crystal & symmetry & theory & net moment [μB per atom] \\
\hline
PbCdO3 & Pm-3m & r2SCAN+rVV10 & 0.0 \\
CaH2F2 & Pa-3 & r²SCAN & 0.0 \\
Cs3LiO & P6_3/mcm & r²SCAN & 0.0 \\
SrIrH7 & P2_12_12_1 & r²SCAN & 0.0 \\